DFT results

AFQMC on cohesion (against r²SCAN+rVV10) gives CdAs<sub>2</sub> (space group I4<sub>1</sub>22) an AFQMC correction to the cohesive energy of -0.21 eV atom⁻¹.
AFQMC on cohesion (against r²SCAN) gives WBe<sub>3</sub>N<sub>4</sub> (space group P6<sub>3</sub>mc) an AFQMC correction to the cohesive energy of 0.00 eV atom⁻¹.
AFQMC on cohesion (against r²SCAN) gives Al<sub>3</sub>CuAs<sub>2</sub>Se<sub>2</sub> (space group P-4m2) an AFQMC correction to the cohesive energy of 0.04 eV atom⁻¹.
AFQMC on cohesion (against r²SCAN+rVV10) predicts that CsCl-type RbBr (space group Pm-3m) has an AFQMC correction to the cohesive energy of -0.04 eV atom⁻¹.
AFQMC on cohesion (against r²SCAN) gives CuBaTeF (space group P4/nmm) an AFQMC correction to the cohesive energy of -0.10 eV atom⁻¹.
AFQMC on cohesion (against r²SCAN) predicts that Li2AlBO4 (space group I-4) has an AFQMC correction to the cohesive energy of 0.01 eV atom⁻¹.
AFQMC on cohesion (against r²SCAN) predicts that AuCuS (space group Cmcm) has an AFQMC correction to the cohesive energy of -0.09 eV atom⁻¹.
AFQMC on cohesion (against r²SCAN) predicts that rock-salt BaO (space group Fm-3m) has an AFQMC correction to the cohesive energy of -0.09 eV atom⁻¹.
AFQMC on cohesion (against r²SCAN+rVV10) predicts that AuGeP (space group R3m) has an AFQMC correction to the cohesive energy of -0.11 eV atom⁻¹.
AFQMC on cohesion (against r²SCAN) gives Sr<sub>2</sub>BaO<sub>3</sub> (space group P-3m1) an AFQMC correction to the cohesive energy of -0.10 eV atom⁻¹.
AFQMC on cohesion (against r²SCAN) predicts that ScInO3 (space group R-3) has an AFQMC correction to the cohesive energy of -0.01 eV atom⁻¹.
AFQMC on cohesion (against r²SCAN) predicts that GaAlO3 (space group R32) has an AFQMC correction to the cohesive energy of 0.01 eV atom⁻¹.
AFQMC on cohesion (against r²SCAN) predicts that TiGe<sub>2</sub>O<sub>6</sub> (space group C2/c) has an AFQMC correction to the cohesive energy of -0.04 eV atom⁻¹.
AFQMC on cohesion (against r²SCAN) predicts that Li4CaSeI4 (space group I4/mmm) has an AFQMC correction to the cohesive energy of 0.11 eV atom⁻¹.
AFQMC on cohesion (against r²SCAN) gives ZrGaScZnN<sub>4</sub> (space group P3m1) an AFQMC correction to the cohesive energy of 0.07 eV atom⁻¹.
AFQMC on cohesion (against r²SCAN) gives GaInMgO<sub>4</sub> (space group R3m) an AFQMC correction to the cohesive energy of 0.00 eV atom⁻¹.